Computed values

AgVO3 (C2/c, #15) by r²SCAN -> density 4.55 g/cm³, energy above competing phases 65 meV/atom, cohesive energy 5.00 eV/atom [lab value: AgVO3 (orthorhombic): density 5200 kg/m³]
NiSi3P4 (C2) by PBE -> density 3.12 g/cm³, energy above competing phases 35 meV/atom, cohesive energy 4.27 eV/atom, states at Fermi level 0.03 per eV per atom
CsAlGe3O8 (P-1, #2) by r2SCAN+rVV10 -> density 5.32 g/cm³, energy above competing phases 13 meV/atom, cohesive energy 5.26 eV/atom
CaAu4Cd2 (I4/mmm, #139) by r²SCAN -> density 12.30 g/cm³, energy above competing phases -34 meV/atom, cohesive energy 3.05 eV/atom, states at Fermi level 0.27 per eV per atom
ordered MnSb0.75As0.25 (P63/mmc, #194) by r²SCAN -> density 6.62 g/cm³, cohesive energy 3.18 eV/atom, states at Fermi level 0.409 per eV per atom
MoNi (P21/m) by r²SCAN -> density 9.97 g/cm³, energy above competing phases 41 meV/atom, cohesive energy 5.14 eV/atom, states at Fermi level 0.89 per eV per atom
MnZnSi2As4 (I-4, #82) by r²SCAN -> density 4.49 g/cm³, cohesive energy 3.44 eV/atom
K3Na3TcAs3O (P63mc) by r²SCAN -> density 2.99 g/cm³, cohesive energy 2.79 eV/atom
Hg3BeTe2Cl4 (P3m1, #156) by r2SCAN+rVV10 -> density 5.56 g/cm³, energy above competing phases 27 meV/atom, cohesive energy 2.51 eV/atom
La2FeVO6 (P-1) by r2SCAN+U -> density 6.54 g/cm³, energy above competing phases 24 meV/atom
RbPb2 (Imma) by r²SCAN -> density 7.25 g/cm³, energy above competing phases 47 meV/atom, cohesive energy 2.38 eV/atom, states at Fermi level 0.50 per eV per atom
TlMn2Cl6 (Pc, #7) by r²SCAN -> density 3.83 g/cm³, energy above competing phases 48 meV/atom, cohesive energy 3.19 eV/atom, states at Fermi level 0.13 per eV per atom
Pt4CuAl3 (Pbam, #55) by PBE -> density 13.12 g/cm³, cohesive energy 5.29 eV/atom, states at Fermi level 0.42 per eV per atom
BaPbO3 (Imma, #74) by PBE -> density 7.94 g/cm³, energy above competing phases -37 meV/atom, cohesive energy 4.52 eV/atom [lab value: BaPbO3 (perovskite type): density 8.352 g/cm³ (X-ray cell volume)]
Lu2Ni17 (R-3m, #166) by r²SCAN -> density 9.79 g/cm³, energy above competing phases 16 meV/atom, cohesive energy 4.79 eV/atom, states at Fermi level 1.07 per eV per atom [lab value: Lu2Ni17 (P63/mmc): density 9.591 g/cm³ (from lattice constants)]
MgMn3N (Pm-3m) by r²SCAN -> density 5.20 g/cm³, energy above competing phases 132 meV/atom, cohesive energy 3.52 eV/atom, states at Fermi level 0.58 per eV per atom
layered perovskite K2MgF4 by r2SCAN+rVV10 -> density 2.93 g/cm³, energy above competing phases -1 meV/atom, cohesive energy 4.47 eV/atom [lab value: density 2.88 g/cm³ (pycnometry)]
Sr3Hg2Tl (P4/mmm) by r²SCAN -> density 7.51 g/cm³, energy above competing phases -3 meV/atom, cohesive energy 1.96 eV/atom, states at Fermi level 0.49 per eV per atom
Hf2MoRe3 (P63/mmc, #194) by PBE -> density 15.92 g/cm³, cohesive energy 7.44 eV/atom, states at Fermi level 0.90 per eV per atom
Bi5As3Te3 (R3m, #160) by r2SCAN+rVV10 -> density 8.22 g/cm³, energy above competing phases 29 meV/atom, cohesive energy 2.79 eV/atom
Cr2UO6 (P-31m, #162) by r2SCAN+rVV10 -> density 7.34 g/cm³, energy above competing phases -35 meV/atom, cohesive energy 6.26 eV/atom [lab value: Cr2UO6 (phase not stated): density 7.31 g/cm³ (calculated from X-ray cell, powder X-ray diffraction)]
Mg(OH)2 (Fdd2, #43) by vdW-DF-cx -> density 2.63 g/cm³ [lab value: Mg(OH)2 (brucite, P-3m1): density 2.368 g/cm³ (at STP)]
SrSO3 (R3m, #160) by r²SCAN -> density 3.71 g/cm³ [lab value: SrSO3 (orthorhombic): density 3.9 g/cm³]
BaMgTaN3 (I4mm, #107) by r²SCAN -> density 7.33 g/cm³, energy above competing phases 32 meV/atom, cohesive energy 5.63 eV/atom
cubic perovskite SrTcO3 by r²SCAN -> density 6.24 g/cm³, cohesive energy 5.73 eV/atom
Ba2La2Cu2ZnSiO10 (Fmm2) by r²SCAN -> density 6.32 g/cm³, energy above competing phases 114 meV/atom, cohesive energy 5.56 eV/atom
CsLaCd3Te5 (R3m, #160) by r²SCAN -> density 5.36 g/cm³, energy above competing phases 32 meV/atom, cohesive energy 2.95 eV/atom
Y3AsTe2Cl2 (Cmmm, #65) by r2SCAN+rVV10 -> density 4.69 g/cm³, cohesive energy 4.98 eV/atom
Ca2Ru(CN)4 (P-1) by r²SCAN -> density 2.63 g/cm³, energy above competing phases 289 meV/atom, cohesive energy 5.92 eV/atom, states at Fermi level 0.06 per eV per atom
LaThI6 (I4/m, #87) by r2SCAN+rVV10 -> density 5.96 g/cm³, energy above competing phases 82 meV/atom, cohesive energy 3.90 eV/atom
InAl4P5 (I-4) by r²SCAN -> density 2.92 g/cm³, energy above competing phases 2 meV/atom, cohesive energy 4.04 eV/atom
hexagonal La2O2S by r2SCAN+rVV10 -> density 5.78 g/cm³, energy above competing phases -118 meV/atom, cohesive energy 6.93 eV/atom [lab value: density 5.77 g/cm³]